When Sr₂GeSe₃ in P-3m1, no. 164 is calculated with DFT-r2SCAN, the density is 4.760 g/cm^3, the mean distance to the closest neighbouring atom is 3.016 Å, the a is 4.310 Å, the cell length c is 10.51 Å and the avg. NN distance at the Ge site (6 neighbors) is 2.929 Å. We ran DFT-r2SCAN on Ba4Ga4AlSi3 in I-42m and found that its density is 4.674 g/cm^3, its mean distance to the closest neighbouring atom is 2.899 Å, its a is 6.483 Å, its cell length c is 15.88 Å, its average distance d_avg from Al to the 4 nearest atoms is 2.702 Å and its average distance d_avg from Si to the 4 nearest atoms is 2.676 Å. When Ca₂LaTaO₆ in C2/m, no. 12 is calculated with DFT-r2SCAN, the density is 5.764 g/cm^3, the mean distance to the closest neighbouring atom is 2.102 Å, the a is 9.951 Å, the b-axis lattice constant is 5.896 Å, the cell length c is 5.799 Å and the conventional unit-cell parameter β is 122.9 °. When Al₂Ru in Pmmm, no. 47 is calculated with DFT-r2SCAN, the density is 6.195 g/cm^3, the mean distance to the closest neighbouring atom is 2.572 Å, the a is 3.122 Å, the b-axis lattice constant is 3.126 Å, the cell length c is 8.515 Å and the avg. NN distance at the Ru site (12 neighbors) is 2.732 Å. In experiments on Al2Ru (Fddd), the density is 6.206 g/cm³ (X-ray). When SrNbNO₂ in P4mm, no. 99 is calculated with DFT-HSE06, the density is 5.372 g/cm^3, the mean distance to the closest neighbouring atom is 2.040 Å, the a is 3.914 Å, the cell length c is 4.571 Å and the avg. NN distance at the Sr site (12 neighbors) is 2.964 Å. We ran DFT-HSE06 on VMnAl₂ in F-43m, no. 216 (-1% uniaxial strain along [110]) and found that its density is 5.320 g/cm^3, its mean distance to the closest neighbouring atom is 2.507 Å, its d_min(V–first shell) is 2.488 Å, its maximum first-shell V–neighbour separation r_max is 2.574 Å and its average transverse strain is 0.466 %. We ran DFT-r2SCAN on magnesium ditelluride (MgTe₂) in I4/mcm, no. 140 and found that its density is 5.573 g/cm^3, its mean distance to the closest neighbouring atom is 2.914 Å, its a is 6.662 Å, its cell length c is 7.506 Å and its avg. NN distance at the Mg site (8 neighbors) is 3.161 Å. We ran r2SCAN+D3(BJ) on InAl₃Se₄ in P6₃mc, no. 186 and found that its density is 4.091 g/cm^3, its mean distance to the closest neighbouring atom is 2.496 Å, its a is 3.805 Å, its cell length c is 33.14 Å and its avg. NN distance at the Se site (3 neighbors) is 2.496 Å. We ran r2SCAN+D3(BJ) on ScIn3Se6 in R3m and found that its density is 5.688 g/cm^3, its mean distance to the closest neighbouring atom is 2.682 Å, its a is 3.932 Å, its cell length c is 56.46 Å and its avg. NN distance at the In site (6 neighbors) is 2.788 Å. We ran DFT-r2SCAN on CaNiCuSi in P63mc and found that its density is 4.593 g/cm^3, its mean distance to the closest neighbouring atom is 2.473 Å, its a is 4.012 Å, its cell length c is 9.879 Å and its avg. NN distance at the Ca site (14 neighbors) is 3.194 Å. We ran DFT-PBEsol on Cd₂SnS₃ in P-3m1, no. 164 and found that its density is 5.777 g/cm^3, its mean distance to the closest neighbouring atom is 2.742 Å, its a is 3.917 Å, its cell length c is 9.513 Å and its avg. NN distance at the Cd site (6 neighbors) is 2.723 Å. When Si₃GeO₈ in R-3, no. 148 is calculated with DFT-r2SCAN, the density is 5.173 g/cm^3, the mean distance to the closest neighbouring atom is 1.806 Å, the a is 6.447 Å, the cell length c is 7.620 Å and the avg. NN distance at the Si site (6 neighbors) is 1.813 Å.